First-principles data

Compound & Symmetry & Method & Formation energy from the elements [eV atom⁻¹] \\
\hline
RhO$_2$H & Pmn2$_1$ & GGA-PBEsol & -0.96 \\
Al$_2$Be$_2$Yb$_2$O$_7$ & R-3m & GGA-PBE & -2.71 \\